compound; symmetry; case; method; share of Br s at the top of a free layer's filled states [%]; share of Br p at the top of a free layer's filled states [%]; share of Ho s at the top of a free layer's filled states [%]; share of Ho d at the top of a free layer's filled states [%]; share of O s at the top of a free layer's filled states [%]; share of O p at the top of a free layer's filled states [%]
HoOBr; P4/nmm; orbitals: Br Ho O; r2SCAN+rVV10; 0.00; 55; 0.00; 0.00; 0.00; 44